Simulation summary

| formula | space group | functional | result |
|---|---|---|---|
| Sc₆CrTe₂ | P-62m | DFT (r2SCAN) | NN Sc–Cr separation 2.71 Å; NN Sc–Te separation 2.99 Å |
| Li₉Al₄Sn₅ | P-3m1 | DFT (r2SCAN) | dip position in the reflection spectrum 720 nm; dip reflectance 50 % |
| SrLa₂Te₄ | Imma | r2SCAN+rVV10 | computed minimum vertical band gap in the presence of SOC 1.01 eV |
| CsCuF₆ | R-3m | DFT (r2SCAN) | absolute value of eQV_zz/h at the copper nucleus 1.23 MHz; highest pure quadrupole resonance frequency of copper 0.614 MHz; Vzz at the F nucleus 32.0 ×10²¹ V/m²; η of the EFG at F 0.04 |
| V₂CrRh | P4/mmm | DFT (r2SCAN) | Im ε_inter at ħω = 3 eV 26; Im ε_inter at ħω = 5 eV 11 |
| LiCaMgSiN3 | C2/m | DFT (r2SCAN) | elastic stiffness constant C11 225 GPa; elastic stiffness constant C12 68.6 GPa; elastic stiffness constant C13 53.6 GPa; elastic stiffness constant C22 187 GPa; elastic stiffness constant C23 48.5 GPa; elastic stiffness constant C33 248 GPa |
| Tl₄HgF₄ | I4/m | r2SCAN+rVV10 | electron band mass 0.36 m_0 |
| Cs₃U₂O₆(PO₄) | C2/c | DFT (r2SCAN) | NN P–O separation 1.54 Å; NN U–O separation 1.85 Å; NN Cs–O separation 3.00 Å |
| Li8BaAg4 | I4/mmm | DFT (r2SCAN) | N_5d(EF) of Ba in states/(eV·Ba atom) 1.04; N_4d(EF) of Ag in states/(eV·Ag atom) 0.030 |
| RhTe₆Cl₃ | R-3c | r2SCAN + SOC | energy separation between the VBM and the split-off band 0.77 eV; valence-band spin splitting 0.00 meV; valence-band spin-splitting coefficient α 0.00 eV Å; conduction-electron spin splitting 0.00 meV; linear spin-splitting coefficient of the conduction band 0.00 eV Å |
| Th₂OsI₂ | R-3m | hybrid DFT (HSE06) | computed band-gap energy (incl. SOC) 0.00 eV |
| LaNiNpO6 | P-31c | r2SCAN+U | volume per atom 14.3 A^3/atom |
| Ag2FeGeS4 | I-4 | DFT (r2SCAN) | electron band mass 2.10 m_0 |
| CuSbAsTe | R-3m | r2SCAN+rVV10 | Cu 3d orbital occupancy per atom 9.7; occupied Cu 3d band centre relative to EF -3.09 eV; Sb 5s orbital occupancy per atom 1.8; occupied Sb 5s band centre relative to EF -9.04 eV; Sb 5p orbital occupancy per atom 2.9; occupied Sb 5p band centre relative to EF -3.41 eV |
| Ni₅Zn₂Ga | I4/mmm | DFT (r2SCAN) | G 67.4 GPa; tensile modulus 180 GPa; Poisson's ratio 0.34; crystal density 9.07 g/cm3; bulk modulus B 186 GPa; universal elastic anisotropy index 3.7 |
| manganese(III) oxide | C2/c | r2SCAN+U | bulk-to-shear modulus ratio 2.13; longitudinal speed of sound 7.19 km s⁻¹; sound velocity vT (shear mode) 3.86 km s⁻¹; Debye-averaged speed of sound 4.31 km s⁻¹; Debye temperature 589 K; theoretical minimum κL 1.7 W/mK |
| Ra₂AmWO₆ | Fm-3m | r2SCAN+U | CIELAB lightness L* 27; CIE 1976 a* coordinate -6; CIELAB b* (+ yellow, − blue) -19; CIE 1976 a,b chroma 20 |
| Ti₄InC₃ | P6₃/mmc | DFT (r2SCAN) | dip position in the reflection spectrum 450 nm; dip reflectance 45 % |
| Ti₂CoPd | P4/mmm | DFT (r2SCAN) | Vzz at the Ti nucleus 0.25 ×10²¹ V/m²; η of the EFG at Ti 0.00; absolute value of eQV_zz/h at the titanium nucleus 1.47 MHz; highest pure quadrupole resonance frequency of titanium 0.314 MHz; Vzz at the Co nucleus 0.74 ×10²¹ V/m²; η of the EFG at Co 0.00 |
| Ca2LaMoO6 | P21/c | r2SCAN+U | G 56.5 GPa; tensile modulus 149 GPa; Poisson's ratio 0.31; crystal density 4.95 g/cm3; bulk modulus B 133 GPa; universal elastic anisotropy index 0.27 |
| BaTeSe | Imm2 | r2SCAN+rVV10 | heat of formation -1.50 eV per atom |
| C₂₀H₁₂F₄N₂ | P2₁/c | r2SCAN+rVV10 | average net Bader charge per C atom 0.22 e; average net Bader charge per H atom 0.08 e; average net Bader charge per N atom -1.28 e; average net Bader charge per F atom -0.68 e |
| Cs₂NpI₅Br | I4mm | r2SCAN+rVV10 | magnitude of the spin contribution to the neptunium magnetic moment in the presence of SOC 2.89 μ_B |
| Sr2NiSi | Amm2 | DFT (r2SCAN) | Ni 3d orbital occupancy per atom 9.0; occupied Ni 3d band centre relative to EF -1.63 eV; Si 3p orbital occupancy per atom 3.9; occupied Si 3p band centre relative to EF -2.19 eV |